* gas-phase reaction ReCp(CO)2(NH3) → ReCp(CO)2 + NH3: r2SCAN-D4//PBE0-D3(BJ) (remark: not checked against measurements) bond dissociation enthalpy, ΔH_298 158.4 kJ mol⁻¹